Computed values

Formula & Functional & Remark & Result \\
\hline
amorphous Y–Hf–Ti–O (19.8 at.% Y, 12.5 at.% Hf, 4.4 at.% Ti and 63.4 at.% O) & r2SCAN meta-GGA & a learned potential made the glass & static relative permittivity ε$_r$ 19.5 \\
amorphous Si–Sr–Y–O–N (24.2 at.% Si, 11.7 at.% Sr, 5.8 at.% Y, 37.3 at.% O and 21 at.% N) & HSE06 hybrid DFT & a learned potential made the glass & computed electronic gap counting tail states 4.20 eV \\